First-principles data

crystal  symmetry  system  method  result
Ruddlesden–Popper O$_{7}$Sr$_{3}$Ti$_{2}$  -  interstitial H (H$_\text{i}$)  r²SCAN with HSE06 band edges  trap level E$_{t}$ − E$_{v}$ (1+/1-) 3.27 eV; trap depth E$_{c}$ − E$_{t}$ (1+/1-) 0.16 eV
(100)-oriented RhSc$_{5}$ surface  C2/m  Sc-terminated, with Sc and ScRh beneath  DFT (r2SCAN)  surface energy 1.2 J/m2
(20-1)-oriented Cr$_{2}$NiS$_{4}$ surface  C2/m  S-terminated, with Cr beneath  DFT (r2SCAN)  change in distance of the outermost S atoms from the slab midplane on relaxation 0.02 Å
LaSiP3  P21/c  (001) surface, ending in P over Si  DFT (r2SCAN)  surface energy 1.0 J/m2